binary-encounter-Bethe (BEB) theory on G0W0 levels//ωB97X-D3(BJ) predicts that gaseous Rh(EtCp)2 (name: bis(ethylcyclopentadienyl)rhodium) (remark: not checked against measurements) has an electron-impact ionization rate coefficient (Maxwellian electrons, kT = 2 eV) of 3.6e-15 m³/s, an electron-impact ionization rate coefficient (Maxwellian electrons, kT = 3 eV) of 1.7e-14 m³/s, an electron-impact ionization rate coefficient (Maxwellian electrons, kT = 5 eV) of 8.1e-14 m³/s and an electron-impact ionization rate coefficient (Maxwellian electrons, kT = 10 eV) of 3.5e-13 m³/s.

r²SCAN molecular dynamics gives one impact of a neutral 25 eV Ar atom on clean Ge(100)-p(2×2) with buckled dimers (incident along the normal, aimed at a point 0.1 Å from the highest Ge atom, on a line that passes 0.10 Å from Ge at the top and 1.87 Å from Ge 1.6 Å below the top, slab at 0 K) (remark: the slab is thin for this impact; one trajectory, not a mean) a kinetic energy of the atoms that stay (at the run's end, after 509 fs) of 4.81 eV, a gain in potential energy (at the run's end, after 509 fs) of 9.79 eV and an energy carried off by the damping that stands for the surrounding solid (at the run's end, after 509 fs) of 8.48 eV.

PBEsol on HSE06 geometries predicts that Mn on Hf's site in HfSiO4 (I41/amd) (charge -2, spin 5/2, about D2d symmetry) has a net spin on all the Hf atoms of 0.02 electrons, a net spin on all the Mn atoms of 4.59 electrons, a net spin on all the O atoms of 0.37 electrons and a net spin on all the Si atoms of 0.03 electrons.

HSE06 predicts that the F_i-B_Si associate in zinc-blende Si0.5Ge0.5 (#216) (an ordered alloy, charge -1, spin 1/2, about C3v symmetry, nucleus: F with 1 B at 1.43 Å, part of the defect, 2.2 Å from the atom with the most spin) (remark: this charge is never the stable one; probably depends on the cell's size) has a net spin on the atom (in its Voronoi cell) of 0.036 electrons, a net s spin on the atom (in its PAW sphere) of 0.004 electrons and a net p spin on the atom (in its PAW sphere) of 0.007 electrons.

PBE0-D3(BJ)//ωB97X-D3(BJ) (ωB97X-V for some structures) predicts that the gas-phase abstraction channel Ni(dmap)2 + OH → Ni(CH3N(CH2)CH2CH(CH3)O)(dmap) + H2O (dmap: 1-dimethylamino-2-propoxide) (remark: the same calculation in ωB97M-V missed its lab check on activation energies) has an activation enthalpy at 298 K (from separated reactants, doublet path) of -59.6 kJ/mol.

ωB97M-V/SMD//B3LYP-D4 gives the intermediate in the aqueous cleavage of the Hf-N bond of HfF3-NHHf(OH)3 (a cluster model of the oxidised surface of a nitride of Hf) by HF with H3O⁺ (3 further explicit waters, etchant at 1 mol/L, its parts already together, a path on which the metal first binds the new group; at this point: with the bond whole and a new group other than water on the metal) a Hf-N Wiberg bond order (bond to the leaving group) of 0.42, an intrinsic atomic orbital charge on the central Hf of 1.89 e, an intrinsic atomic orbital charge on the leaving N of -0.98 e and a Hf-O Wiberg bond order (new bond) of 0.36.

HSE06 predicts that an N vacancy plus H close to the interface between Si3N4 and a polar face of GaN (1.4 Å into the amorphous Si3N4 from interface 2, the N face, (000-1), of GaN against Si3N4) (remark: one site in one model; the passivant doesn't stay bonded at the defect) has a net spin moment (charge state +1) of 1 μB, a length of the H atom's shortest bond, to N (charge state +1) of 1.044 Å, an intrinsic atomic orbital (IAO) charge of the H atom (charge state +1) of 0.33 e and a largest Hirshfeld spin of one atom, on Si (charge state +1) of 0.45 μB.

r²SCAN with HSE06 band edges predicts that S_As in ordered AlSb0.125As0.875 (#216) (an ordered alloy, on the 24g site with 4 Al neighbours at a mean 2.47 Å) (remark: this method missed its lab check) has a highest stable charge of 1 e and a lowest stable charge of 0.00 e.

r2SCAN predicts that an O atom (bonded to 2 Ga and 1 Zn; 3.82 Å from the defect) at interstitial H (charge +1; as a hydroxyl; nearest metals Ga at 2.4 Å, Zn at 2.5 Å, In at 2.9 Å, Zn at 3.0 Å and Ga at 3.3 Å) in amorphous InGaZnO4 generated with a cooling rate of 3 K/ps (remark: not checked against measurements; a learned potential made the glass; without the cell's charged background, about 0.2 eV higher per unit of positive charge; with the core hole its sign may differ) has an initial-state O 1s binding-energy shift (relative to its element's mean in the defect-free film) of 0.65 eV and an initial-state O 1s binding-energy shift (relative to the same atom without the defect) of 0.17 eV.

ωB97M-V/SMD//B3LYP-D4 gives the second transition state in the aqueous oxidation of the Si-Si bond of SiH2(NH2)-SiH3 (a cluster model of silicon-rich nitride) by H2O2 (3 further explicit waters, etchant at 1 mol/L, multistep oxidation; at this point: Si-O forms and Si-O breaks) a Si-Si Wiberg bond order (bond to the leaving group) of 0.98, an intrinsic atomic orbital charge on the central Si of 0.70 e, an intrinsic atomic orbital charge on the leaving Si of 0.47 e and a Si-O Wiberg bond order (forming bond) of 0.04.

HSE06 gives F on O's site next to N on O's site in anatase TiO2 (I41/amd) (charge +1, spin 1/2, about Cs symmetry, nucleus: O with 3 Ti at 1.91 to 2.00 Å, 2.79 Å from the atom with the most spin, mean of 2 alike) (remark: this charge is never the stable one) a principal ¹⁷O hyperfine value (smallest in size) of -4.08 MHz, a principal ¹⁷O hyperfine value (middle in size) of -4.23 MHz, a principal ¹⁷O hyperfine value (largest in size) of -19.6 MHz and a core-polarization part of the isotropic ¹⁷O hyperfine coupling of 4.25 MHz.

DD-PBE0 on HSE06 geometries predicts that the V_O-La_Zr associate in zirconium(IV) silicate (#141) (charge +2, spin 1/2, about C1 symmetry, nucleus: Si with 4 O at 1.61 to 1.65 Å, 2.89 Å from the atom with the most spin) (remark: the defect's images may have set the spin's place; the isotropic part lacks core polarization) has an isotropic ²⁹Si hyperfine coupling a of 11.8 MHz and an axial ²⁹Si hyperfine coupling b (A∥ = a + 2b) of -0.53 MHz.